DFT results

* H-covered InN(000-1), reaction Al(CH3)3(g) + H* → Al(CH3)2* + CH4(g) (exchange with a surface group; the molecule's C atom bonds to the surface group's H atom, and the rest of the molecule stays on the surface) at a surface N atom, H on three top atoms in four, 1.30 nm² cell: r²SCAN+rVV10 Bader charge of reacting N (TS) -1.48 e, Bader charge of reacting H (TS) 0.34 e, Bader charge of reacting Al (TS) 2.41 e, Bader charge of reacting C (TS) -0.49 e
* bare ZrN(100), etch step *Zr + *NH2 + HCl(g) → *Zr-Cl + NH3(g) (HCl turning NH2 into NH3; once the site has reacted with 2 HCl), 1.36 nm² cell: r²SCAN+rVV10 (remark: the saddle covers only a later part of the step) q$_{Bader}$(N, reacting atom) at the TS -1.40 e, q$_{Bader}$(Cl, reacting atom) at the TS -0.41 e, q$_{Bader}$(H, reacting atom) at the TS 0.35 e
* NH$_{2}$/NH-terminated β-Si$_{3}$N$_{4}$(10$\bar{1}$0) (4.5 NH$_{2}$/nm², 4.5 NH/nm²), etch step (*N)2SiF2 + HCl(g) → (*N)SiClF2 + *NH (HCl breaking the Si-N back bond; once the site has reacted with 1 HF), lateral cell size: 1.32 nm²: r²SCAN+rVV10 (remark: the saddle covers only a later part of the step; charges from the smooth valence density) QTAIM charge of the reacting N atom in the transition state -1.98 e, QTAIM charge of the reacting Si atom in the transition state 3.06 e, QTAIM charge of the reacting Cl atom in the transition state -0.72 e, QTAIM charge of the reacting H atom in the transition state 0.46 e